At the r²SCAN level, MoWSe₆ (space group P4/mmm) shows an E_form of 0.17 eV/atom.

At the MACE-MPA-0 (machine-learned potential) level, Al₂IrRh (space group P4/mmm) shows an E_form of -1.03 eV/atom.

At the rSCAN level, NbZrPb₂O₆ (space group P4mm) (remark: doubtful: it includes the strain energy of another functional's geometry) shows an E_form of -2.44 eV/atom.

According to GGA-PBE, a nanosheet of SnTiS₂Se₂ has an E_form of -0.72 eV/atom.

At the rev-vdW-DF2 level, LaAgNCl (space group R3m) shows an E_form of -1.08 eV/atom.

At the GGA-PBE level, RuTiSr₂O₆ (space group I4/m) shows an E_form of -2.47 eV/atom.

According to r²SCAN, Hf₃WO₈ (space group Cmmm) (remark: doubtful: it includes the strain energy of another functional's geometry) has an E_form of -3.28 eV/atom.

According to GGA-PBE, NiSc₅N₆ (space group P3̄m1) has an E_form of -1.46 eV/atom.

At the LAK level, InSbSe₃ (space group Immm) (remark: doubtful: it includes the strain energy of another functional's geometry) shows an E_form of -0.16 eV/atom.

At the PET-OMat-S+D3(BJ) (machine-learned potential) level, BiSbTe₃ (space group R3m) (R3m-ordered, unlike-pair fraction 50%) shows an E_form of -0.18 eV/atom.

According to SevenNet-l3i5 (machine-learned potential), BaSnO₃ (barium metastannate) (space group R3̄c) has an E_form of -2.18 eV/atom.

At the DFT-LDA level, In₅PAs₄ (space group R3m) shows an E_form of -0.21 eV/atom.

At the PET-OMat-S (machine-learned potential) level, Cu₂NiRu (space group P4/mmm) shows an E_form of 0.29 eV/atom.

According to GGA-PBEsol, BaZnF2Cl2 (space group R-3m) has an E_form of -2.06 eV/atom.

At the r²SCAN level, Ti₃Zr₃C₄ (space group P3m1) (remark: doubtful: it includes the strain energy of another functional's geometry) shows an E_form of -0.81 eV/atom.

At the DFT-LDA level, Zn₄TeO₇ (space group F4̄3m) shows an E_form of -1.53 eV/atom.

According to TPSS, CdHgS2 (space group P3m1) (P3m1 order with 33% unlike pairs) (remark: doubtful: it includes the strain energy of another functional's geometry) has an E_form of -0.34 eV/atom.

At the GGA-PBE level, NbVO₂Se₂ (space group Cmmm) (remark: doubtful: it includes the strain energy of another functional's geometry) shows an E_form of -1.45 eV/atom.

According to PBE+U, Ir₆Eu₆P₁₇ (space group I4̄3m) has an E_form of -0.71 eV/atom.

At the PET-MAD-S 1.6 (machine-learned potential) level, Zn₃MgS₃Se (space group Pm) shows an E_form of -1.13 eV/atom.

Measurements on Ge3N4 (phase not stated) find a formation enthalpy of -61.9 kJ/mol (298 K). At the PET-MAD-S 1.6 (machine-learned potential) level, α-trigermanium tetranitride shows an E_form of -0.19 eV/atom.

At the PBE+U level, SrV6O16 (space group Amm2) shows an E_form of -2.34 eV/atom.

According to MACE-MPA-0 (machine-learned potential), PbSnSi₂O₈ (space group Pmmm) has an E_form of -1.79 eV/atom.

As measured, Pt5Se4 (P21/c) has a formation enthalpy of -265.4 kJ/mol (298 K). According to AM05, Pt5Se4 (space group P21/c) (remark: doubtful: it includes the strain energy of another functional's geometry) has an E_form of -0.29 eV/atom.

At the GGA-PBEsol level, Ti₄LaPb₂LiO₁₂ (space group I4/mmm) (remark: doubtful: it includes the strain energy of another functional's geometry) shows an E_form of -2.69 eV/atom.

At the DFT-LDA level, In₄PAs₃ (space group Pc) shows an E_form of -0.21 eV/atom.

At the rev-vdW-DF2 level, Ga2BiCl (space group P-6m2) shows an E_form of -0.26 eV/atom.

At the r²SCAN level, Ti4ZnSiC2 (space group P-6m2) shows an E_form of -0.78 eV/atom.

According to PET-MAD-S 1.6 (machine-learned potential), GaSc₃P₄ (space group Cm) has an E_form of -0.95 eV/atom.

At the GGA-PBEsol level, LiCrO₂ (lithium chromite) (space group C2/m) shows an E_form of -2.14 eV/atom.

At the PET-OMAD-S (machine-learned potential) level, Hg₃Cd₃S₅Se (space group P3m1) shows an E_form of -0.40 eV/atom.

At the MACE-MPA-0 (machine-learned potential) level, CuBiNCl (space group R3m) (remark: doubtful: it includes the strain energy of another functional's geometry) shows an E_form of 0.18 eV/atom.